Simulation summary

| Crystal | Symmetry | Functional | Result |
|---|---|---|---|
| Pt2NiRb2Se4 | Fmmm | r2SCAN+rVV10 shifted to the HSE06 gap | refractive index at 589 nm (along a) 2.93; refractive index at 589 nm (along b) 2.92; refractive index at 589 nm (along c) 2.80 |
| BiAcCs2S4 | P2/m | r2SCAN shifted to the HSE06 gap + spin-orbit coupling | refractive index at 589 nm (nearly perpendicular to the ab plane) 2.56; refractive index at 589 nm (at 4° from a) 2.74; refractive index at 589 nm (along b) 2.86 |
| ScYS3 | Pnma | r2SCAN shifted to the HSE06 gap | refractive index at 589 nm (along a) 2.83; refractive index at 589 nm (along b) 2.75; refractive index at 589 nm (along c) 2.76 |
| TlK4Br5 | I4/m | r2SCAN+rVV10 shifted to the HSE06 gap | refractive index at 589 nm (across c) 1.77; refractive index at 589 nm (along c) 1.81 |